Calculated properties

MACE-MPA-0 (machine-learned potential) predicts that tetragonal YNbO4 in No. 88 (-1.5% uniaxial strain along [001]) has a strain-induced change in total energy of 1.510 meV/atom and a stress along the uniaxial loading direction (positive for tension) of -2.515 GPa.
rigid-ion Morse (force field) gives akimotoite (MgSiO3) (+3% uniaxial strain along [0001]) a strain-induced change in total energy of 8.246 meV/atom and a stress along the uniaxial loading direction (positive for tension) of 9.425 GPa.